DFT (PBEsol) predicts that the (11-20) facet of rhombohedral nickel trifluoride (NiF3) (No. 148) (4.8 Å thin film) has an EA of 8.15 eV. r2SCAN+rVV10 gives a sheet of Ge2Bi2S5 (P-3m1) (1 layer) an E_form of -0.34 eV/atom. HISS gives tetragonal Cr8Rh (101) (No. 139) (5.4 Å thin film) a N(E) within ~0.2 eV of EF of 0.465 states/eV per atom. HSE12s predicts that tetragonal RbCo2Se2 (No. 139) has a magnetic moment of 1.00 μ_B/atom. DFT (PBEsol) gives rhombohedral ZrNb3Ru (No. 160) an E_form of -0.13 eV/atom. r2SCAN meta-GGA gives hexagonal Nb2CN (11-20) (No. 187) (7.5 Å thin film) a mean distance to the closest neighbouring atom of 2.098 Å, a film thickness (nucleus to nucleus) of 6.072 Å and a minimum distance between any two atoms of 1.986 Å. OFR2 gives neutral Al on the Ga site in tetragonal Ti2Ir2Co2GaAl (No. 115) (supercell size: 32 atoms) a N(E) within ~0.4 eV of EF of 0.340 states/eV per atom, a spin polarization ratio near the Fermi energy of 88.30 %, a total spin moment per cell of 8 μ_B and a highest spin moment of any atom of 1.050 μ_B. HSE06 hybrid DFT predicts that monoclinic Au5Zn2Al2 (001) (No. 12) (20.7 Å thin film) has a computed band gap of 0.00 eV. HSE06 hybrid DFT predicts that hexagonal Zr6SnBi2 (No. 189) has a computed band gap of 0.00 eV. HSE06 hybrid DFT gives rhombohedral Ag2GaAl4 (11-20) (No. 166) (7.5 Å thin film) (remark: doubtful: it includes the strain energy of another functional's geometry) a γ_surf of 0.82 J/m2. DFT (PBEsol) predicts that a neutral Ru vacancy in La2RuFeSi4 (Amm2) (32-atom cell) has a N(E) within ~0.4 eV of EF of 0.587 states/eV per atom. r2SCAN meta-GGA gives Zn substituting for Al in β-Al2TiO5 (Cmcm) (1 in 12) a computed width of the largest electronic gap close to EF of 3.033 eV and a computed HOMO-LUMO energy gap ΔEHL of 0.318 eV. HSE06 hybrid DFT gives a neutral F vacancy (site 1 of 6) in Ag3SbF12 (P-1) (32-atom cell) (remark: doubtful) a computed width of the largest electronic gap close to EF of 1.566 eV. PET-OMat-S+D3(BJ) (machine-learned potential) gives a Cl-for-Se substitution (site 3 of 3) in trigonal ZrSn2Se6 (No. 164) (1 out of 24) a substitutional energy of -1.05 eV. HSEsol gives monoclinic C3N2H4I (No. 12) a computed smallest direct gap of 3.843 eV. r2SCAN+rVV10 predicts that N substituting for O (site 1 of 3) in MgO (Ibam) (1 in 24) has a total spin moment per cell of 1 μ_B and a highest spin moment of any atom of 0.529 μ_B.